DFT results

- amorphous InGaZnO4, O atom (bonded to 1 In, 1 Ga and 1 Zn; 2.67 Å from the defect) at an O vacancy (charge +2; the missing O was bonded to 1 Ga and 2 Zn; nearest metals Zn at 2.2 Å, Ga at 2.5 Å, Zn at 2.8 Å, Ga at 3.1 Å and Ga at 3.5 Å): r2SCAN meta-GGA (remark: not checked against measurements; a learned potential made the glass; without the cell's charged background, about 0.2 eV higher per unit of positive charge; with the core hole its sign may differ) initial-state contribution to the O 1s binding energy shift from the average over O atoms in the defect-free film -0.05 eV, ΔEB(O 1s, initial state) with respect to the same site in the defect-free cell 0.30 eV